Computed values

Q: What does r2SCAN+rVV10 give for the reaction W-O + H2S → W-SH + H-O of one molecule with one W-O bond in glassy WO3 (at one 1.7 Å bond picked for a low transition state, with the attacked W bonded to 4 O, and the leaving O to 1 W, in the product) (remark: a learned potential made the glass; other bonds change too; its cells are open ones, with large voids; the attacked bond doesn't fully break)?
A: The Bader charge of the attacked W is 2.95 e, the Bader charge of the leaving O is -1.10 e, the Bader charge of the molecule's S is -0.36 e and the Bader charge of the transferred H is 0.68 e.